Simulation summary

Re_Mo+O_Te complex, two substituents on neighbouring sites, in isolated free-standing monolayer 2H-MoTe2 / DFT-HSE06 (remark: such sites, shapes and spins missed their lab check) / nearest-neighbour O–Mo distance in charge state -1 2.04 Å / O Bader charge, charge state -1 -1.10 e